{"compound": "diffusion of the pair of substitutional O and a vacancy on N sites along the Σ13 (31-40) twin boundary in WC-type TaN", "method": "GGA-PBEsol", "remark": "not checked against measurements", "ΔEm ([0001]) [eV]": 4.63, "ΔEm ([5-720]) [eV]": 5.82, "lowest-direction migration energy relative to bulk [eV]": 0.97, "migration barrier in the easiest direction minus the bulk's, plus the segregation energy [eV]": -2.79}
{"compound": "polar orthorhombic (Pca21) ZrO2 with Si on 3.12% of the cation sites and Sn on 3.12% of the cation sites", "system": "fully relaxed, one Zr30SiSnO64 special quasirandom structure (SQS), single-domain, x_1 along the long axis and x_3 along P, with P referenced to fluorite", "method": "GGA-PBEsol", "remark": "not checked against measurements", "C44 [GPa]": 71, "C55 [GPa]": 64, "C66 [GPa]": 96}
{"compound": "reaction HCOOH* → HCO* + OH* on Ru(0001) precovered with 1.3 cod per nm²", "system": "1.59 nm² cell, cod: 1,5-cyclooctadiene", "method": "RPBE//rev-vdW-DF2", "remark": "not checked against measurements", "ΔE_rxn (species adsorbed separately) [eV]": -0.08}
{"compound": "ordered Hf0.5Zr0.5O2", "space_group": "Pc", "system": "sulfur incorporated on the oxygen sublattice, O site, CN = 2 Hf + 1 Zr, ⟨d⟩ = 2.11 Å, M = 0 μB (q = +4) and 1 μB (q = +3), metastable geometry for q = +4", "method": "HSE06 + one-dimensional multiphonon theory", "remark": "it has rearranged away from the named sites; one charge is never the lowest (negative U); the host also self-traps holes; the repulsion is overstated; such values missed their lab check badly, and real capture can be far faster", "direct MPE hole capture cross section at 300 K (initial charge +3) [cm²]": 1.2e-19, "direct MPE hole capture cross section at 150 K (initial charge +3) [cm²]": 4.9e-21, "direct MPE hole capture cross section at 450 K (initial charge +3) [cm²]": 5.1e-19, "direct multiphonon hole capture coefficient at 300 K for the defect in charge state +3 [cm³/s]": 9e-13, "local Arrhenius activation energy of the cross-section for capturing a hole at charge +3, near 300 K [eV]": 0.10}
{"compound": "SiHI2 adsorbed on Co/Si-terminated CoSi(100) precovered with 1.3 iPr-amd per nm²", "system": "1.56 nm² cell, iPr-amd: N,N'-diisopropylacetamidinate", "method": "r²SCAN+rVV10//rev-vdW-DF2", "remark": "the same calculation in rev-vdW-DF2 missed its lab check on clean surfaces; a bond is so stretched that an adsorbate may be little more than its pieces; the slab's lower magnetic state isn't used", "energy of formation from HI(g), SiH4(g) and H2(g) [eV]": -4.00}
{"compound": "polar orthorhombic (Pca21) HfO2 with La on 12.5% of the cation sites and compensating vacancies on 3.12% of the O sites", "system": "(001) film at 0% biaxial strain, one quasi-random Hf28La4O62 cell, uniform polarization reversal with oxygen crossing the cation planes, through Pbcm", "method": "HSE06 on r²SCAN+rVV10 geometries", "remark": "includes an atom's hop to another site", "theoretical band-gap energy (at the transition state) [eV]": 4.6}
{"compound": "AlRu", "space_group": "Pm-3m", "system": "vacancy-mediated migration of niobium, starting from an Nb_Ru–V_Ru pair, whose minimum-energy arrangement puts Nb on the Al sublattice", "method": "r²SCAN", "remark": "this method missed its lab check; an upper bound", "diffusion activation energy at constant vacancy concentration [eV]": 2.10}
{"compound": "Co", "space_group": "P6_3/mmc", "system": "freestanding (0001) thin film (t = 2.38 nm), at 300 K, for charge transport in the [11-20] direction in a slab of 12 atomic planes", "method": "RPBE on rescaled PBEsol geometries", "remark": "not checked against measurements", "ballistic conductance normalised to width [G₀/nm]": 34.0, "Sharvin conductance per unit cross section GSh/A [×10¹⁵ S/m²]": 1.08, "area-normalized ballistic conductance relative to bulk": 1.02, "CRTA conductivity divided by the bulk value at identical τ": 1.03, "ratio of majority-spin to total ballistic conductance [%]": 46}
{"compound": "In-Ga-O in the amorphous phase (In:Ga at. ratio 1:1)", "system": "In atom (neighbours O at 2.10, 2.11, 2.17, 2.18, 2.19 and 2.21 Å; nearest metal Ga at 3.12 Å; 2.53 Å from the defect) at interstitial H (charge +1; as a hydroxyl; nearest metals In at 2.5 Å, Ga at 2.7 Å, In at 2.7 Å, In at 2.8 Å and Ga at 2.9 Å)", "method": "LAK on r²SCAN geometries", "remark": "such values missed their lab check, which had only other elements; a learned potential made the glass", "¹¹⁵In NQCC (C_Q) [MHz]": 106, "electric field gradient asymmetry parameter": 0.67}
{"compound": "GaAs(110), with one OH on each top Ga and one H on each top As", "system": "etch step *Ga + *OH + HCl(g) → *Ga-Cl + H2O(g) (HCl turning OH into H2O), 1.35 nm² cell", "method": "r²SCAN+rVV10", "remark": "the surface is metastable, as it has a lower form", "zero-point contribution to the reaction energy with reactants and products both at infinite separation [eV]": 0.07}
{"compound": "surface step HfCl* + H* → Hf* + HCl* on the Hf/N-terminated HfN(100) surface", "method": "RPBE//rev-vdW-DF2", "remark": "freeing the products takes more than this barrier; a lower minimum lies just before the saddle; only an estimate, as no saddle converged; a reactant or product has no intact minimum", "barrier height from the separately adsorbed reactants [eV]": 3.12}
{"compound": "reaction Al(N(CH3)2)3* → Al(N(CH3)2)2* + N(CH3)2* on Al/Sc-terminated Al3Sc(111) precovered with 3.4 N(CH3)2 per nm²", "system": "A = 2.03 nm²", "method": "RPBE//rev-vdW-DF2", "remark": "the layer rearranges into a higher form than its reference, and a lower one may exist; any barrier to entering the layer is left out", "Ea,app (from the gas-phase reactant) [eV]": 2.75}